Simulation summary

At the PBE level, the L11 PtCu(11-20) surface (space group R-3m) (6.8 Å thin film) shows a specific surface energy of 1.87 J/m^2. According to PBE, the (10-10) surface of hexagonal YPdAl (space group P-62m) (18.6 Å film) has a specific surface energy of 1.37 J/m^2. According to rSCAN, the (110) surface of chalcopyrite AgAlSe2 (space group I-42d) (10.4 Å film) (remark: doubtful: it includes the strain energy of another functional's geometry) has a specific surface energy of 0.41 J/m^2. According to PBEsol, the (010) surface of Co2Ge (space group Pnma) (7.6 Å film) has a specific surface energy of 2.15 J/m^2. At the LDA level, the B1 ZnO(001) surface (6.4 Å thin film) (remark: doubtful: it includes the strain energy of another functional's geometry) shows a specific surface energy of 0.99 J/m^2. According to PET-OMAD-S (machine-learned potential), the WGeSi(100) surface (space group I4mm) (4.9 Å thin film) has a specific surface energy of 2.30 J/m^2. At the PW91 level, the Pb3Sn(0001) surface (space group P6_3/mmc) (8.5 Å thin film) (remark: doubtful: it includes the strain energy of another functional's geometry) shows a specific surface energy of 0.35 J/m^2. According to PET-MAD-S 1.6 (machine-learned potential), the B1 YN(110) surface (5.1 Å thin film) has a specific surface energy of 2.73 J/m^2. According to PET-OMAD-S (machine-learned potential), the Zr2TiN3(001) surface (space group I4/mmm) (6.8 Å thin film) has a specific surface energy of 1.19 J/m^2. According to SevenNet-l3i5 (machine-learned potential), the Ga2AlAs3(010) surface (space group Imm2) (18.1 Å thin film) has a specific surface energy of 0.53 J/m^2. According to EAM (force field), the ordered W0.6Mo0.4(110) surface (space group I4/mmm) (6.7 Å thin film) has a specific surface energy of 2.41 J/m^2. According to PBE, the (010) surface of AuGa (space group Pnma) (5.6 Å film) has a specific surface energy of 0.70 J/m^2.